Calculated properties

Sn₄S₃Se₅ in Pm, monoclinic was studied in PBE+D3(BJ), where its electron effective mass equals 0.29 m_e.
Experiment gives CdTe (F-43m) an electron mass of 0.096 m_e (298 K, density-of-states). cubic CdTe was studied in RPBE+D3, where its electron effective mass equals 0.07 m_e.
MgBaLi₂As₂O₈ in P-3, trigonal was studied in PBEsol+D3, where its electron effective mass equals 0.50 m_e.
ZnCd₃Te₃Se in R3m, rhombohedral was studied in PBEsol, where its electron effective mass equals 0.06 m_e.